First-principles data

compound & case & theory & DOS within ~0.4 eV of E$_{F}$ [states/eV per atom] \\
\hline
Hf$_{4}$S$_{3}$Te$_{4}$Se & atomically thin sheet & GGA-PBEsol & 0.155 \\